[PET-MAD-S 1.6 (machine-learned potential)] Pb2HgSe3 [P-3m1]: average volume per atom = 28 Å³/atom
[PBE] GeSn5N8 [Pm]: average volume per atom = 16 Å³/atom
[PBE+D3(BJ)] PbCdSeTe [Pmm2]: average volume per atom = 37 Å³/atom
[PBEsol] Ni8Ge3Si [Pmm2], -1.5% strain applied along the [010] axis: average volume per atom = 11 Å³/atom
[r2SCAN] KRbCd2O3 [R-3m]: average volume per atom = 28 Å³/atom
[LDA] Ga4S3Te3 [Immm], pressurized to 2 GPa: average volume per atom = 20 Å³/atom
[PET-MAD-S 1.6+D3(BJ) (machine-learned potential)] Sn3S2Se4 [R3]: average volume per atom = 25 Å³/atom
[r2SCAN] TiSiO4 [F-43m]: average volume per atom = 21 Å³/atom
[rev-vdW-DF2] MgPtAgGa [F-43m]: average volume per atom = 16 Å³/atom
[SevenNet-0 (machine-learned potential)] K2TaNbO6 [Amm2]: average volume per atom = 21 Å³/atom
[r2SCAN] In2GeSiO7 [Cm]: average volume per atom = 12 Å³/atom
[PBE] SrGeCrNbO6 [F-43m]: average volume per atom = 12 Å³/atom